DFT results

PBEsol gives a lutetium dopant on an yttrium site (Lu$_{Y}$) in YTaN$_{2}$ (P6$_{3}$/mmc) (1 in 8) a unit-cell parameter a of 3.148 Å, a c lattice constant of 10.97 Å, an avg. dopant–NN distance (6 neighbors) of 2.304 Å and a relative variation of the volume per atom of -0.482 %.
In the lab, Ni2Al3 (P-3m1) shows a = 4.04 Å (δ, hP5) and a density of 4.787 g/cm³ (X-ray). r2SCAN gives δ-Ni2Al3 (P-3m1) a unit-cell parameter a of 4.004 Å, a c lattice constant of 4.859 Å, a theoretical density of 4.883 g/cm³, an average nearest-neighbor distance ⟨d$_{NN}$⟩ of 2.419 Å and a mean Ni–neighbor distance (11 nearest neighbors) of 2.528 Å.
r2SCAN predicts that NbCo$_{3}$Al$_{2}$ (P4/mmm) has a unit-cell parameter a of 2.780 Å and a c lattice constant of 9.411 Å.
r2SCAN predicts that a gallium dopant on a gold site (Ga$_{Au}$) in AuCu (Pmma) (1 in 16) has a unit-cell parameter a of 4.487 Å, a unit cell dimension b of 2.815 Å, a c lattice constant of 4.579 Å, an avg. dopant–NN distance (12 neighbors) of 2.704 Å and a relative variation of the volume per atom of -0.506 %.
r2SCAN+D3(BJ) predicts that an aluminum dopant on a tin site (Al$_{Sn}$) (site 3 of 5) in CdSn$_{5}$O$_{6}$ (P1) (1 in 15) has a unit-cell parameter a of 5.353 Å, a unit cell dimension b of 5.826 Å, a c lattice constant of 7.551 Å, an avg. dopant–NN distance (4 neighbors) of 1.826 Å and a relative variation of the volume per atom of -0.472 %.
r2SCAN gives ZrTi$_{2}$N$_{4}$ (Cmcm) a unit-cell parameter a of 2.980 Å, a unit cell dimension b of 9.778 Å and a c lattice constant of 9.972 Å.
r2SCAN gives a carbon dopant on a nitrogen site (C$_{N}$) (next to 2 In and 4 Sc) in Sc$_{3}$InN$_{4}$ (I4/mmm) (12.5% C) a unit-cell parameter a of 4.552 Å, a c lattice constant of 9.234 Å, an avg. dopant–NN distance (6 neighbors) of 2.294 Å and a relative variation of the volume per atom of 1.434 %.
r2SCAN gives Ta$_{2}$PdAl$_{3}$ (P6$_{3}$/mmc) a unit-cell parameter a of 5.174 Å and a c lattice constant of 7.962 Å.
r2SCAN gives Nb$_{6}$VPd (I4/mmm) a unit-cell parameter a of 4.606 Å, a c lattice constant of 12.88 Å, a theoretical density of 8.684 g/cm³, an average nearest-neighbor distance ⟨d$_{NN}$⟩ of 2.784 Å and a closest atom–atom distance of 2.779 Å.
r2SCAN gives a substitutional yttrium atom (Y$_{Pa}$) in alpha-Pa (1 in 32) a unit-cell parameter a of 3.933 Å, a c lattice constant of 3.179 Å, an avg. dopant–NN distance (10 neighbors) of 3.251 Å and a relative variation of the volume per atom of 0.590 %.
r2SCAN predicts that an arsenic dopant on a tellurium site (As$_{Te}$) (site 1 of 4) in MgCd$_{7}$Te$_{8}$ (Fmm2) (1 in 24) has a unit-cell parameter a of 9.233 Å, a unit cell dimension b of 18.41 Å, a c lattice constant of 13.07 Å, an avg. dopant–NN distance (4 neighbors) of 2.595 Å and a relative variation of the volume per atom of -0.990 %.
r2SCAN predicts that an indium dopant on a lead site (In$_{Pb}$) in Ag$_{5}$Pb$_{2}$O$_{6}$ (P$\bar{3}$1m) (1 in 4) has a unit-cell parameter a of 5.904 Å, a c lattice constant of 6.432 Å, an avg. dopant–NN distance (6 neighbors) of 2.194 Å and a relative variation of the volume per atom of -2.330 %.
r2SCAN predicts that RuCo$_{2}$Ag (P3m1) has a unit-cell parameter a of 2.650 Å, a c lattice constant of 8.703 Å, a theoretical density of 10.25 g/cm³, an average nearest-neighbor distance ⟨d$_{NN}$⟩ of 2.502 Å and a closest atom–atom distance of 2.409 Å.
HSE06+D3 gives Ga$_{2}$SnI$_{6}$ (R3) a unit-cell parameter a of 7.469 Å, a c lattice constant of 23.97 Å, a theoretical density of 4.386 g/cm³, an average nearest-neighbor distance ⟨d$_{NN}$⟩ of 2.634 Å and an avg. interlayer spacing of 7.990 Å.
r2SCAN predicts that N substituting for O (next to 1 Cd, 2 Mg and 1 Sn) in Mg3CdSn2O8 (Imm2) (1 in 16) has a unit-cell parameter a of 6.128 Å, a unit cell dimension b of 6.350 Å, a c lattice constant of 8.806 Å, an avg. dopant–NN distance (4 neighbors) of 2.140 Å and a relative variation of the volume per atom of 0.818 %.
r2SCAN gives MgZn$_{7}$S$_{5}$Te$_{3}$ (Cm) a unit-cell parameter a of 27.27 Å, a unit cell dimension b of 4.040 Å and a c lattice constant of 6.961 Å.
r2SCAN predicts that a zinc dopant on a gallium site (Zn$_{Ga}$) in BaMnGa$_{3}$ (P4/mmm) (1 in 18) (remark: doubtful: the k-mesh, or the interpolation on it, may be too coarse) has a unit-cell parameter a of 4.828 Å and a c lattice constant of 4.836 Å.
PBEsol gives Ta$_{2}$CrFe$_{3}$ (R$\bar{3}$m) a unit-cell parameter a of 4.811 Å, a c lattice constant of 11.38 Å, a theoretical density of 12.70 g/cm³, an average nearest-neighbor distance ⟨d$_{NN}$⟩ of 2.479 Å and a mean Fe–neighbor distance (12 nearest neighbors) of 2.583 Å.
r2SCAN gives a palladium dopant on a platinum site (Pd$_{Pt}$) (10-fold site) in MoPt$_{2}$Si$_{3}$ (Pmc2$_{1}$) (1 in 8) a unit-cell parameter a of 3.475 Å, a unit cell dimension b of 9.215 Å, a c lattice constant of 5.505 Å, an avg. dopant–NN distance (10 neighbors) of 2.670 Å and a relative variation of the volume per atom of -0.165 %.
r2SCAN gives In substituting for Cd (site 1 of 4) in Cd4HgS4Se (P1) (1 in 12) a unit-cell parameter a of 4.221 Å, a unit cell dimension b of 5.954 Å, a c lattice constant of 11.15 Å, an avg. dopant–NN distance (4 neighbors) of 2.552 Å and a relative variation of the volume per atom of 1.210 %.
PBEsol predicts that Se substituting for Sb in SrCa8Sb6 (R-3) (1 in 12) has a unit-cell parameter a of 8.958 Å, a c lattice constant of 21.05 Å, an avg. dopant–NN distance (7 neighbors) of 3.201 Å and a relative variation of the volume per atom of -1.551 %.
HSE06 predicts that Mg2Pb2SnS5 (R3m) has a unit-cell parameter a of 3.966 Å and a c lattice constant of 49.65 Å.
HSE06 predicts that a sheet of InCl3 has a unit-cell parameter a of 6.510 Å, an average nearest-neighbor distance ⟨d$_{NN}$⟩ of 2.534 Å, a vertical distance between the top and bottom atoms of 2.882 Å and a mean In–neighbor distance (6 nearest neighbors) of 2.534 Å.
r2SCAN predicts that Cd3Zn4O7 (Cm) has a unit-cell parameter a of 14.64 Å, a unit cell dimension b of 3.344 Å and a c lattice constant of 8.281 Å.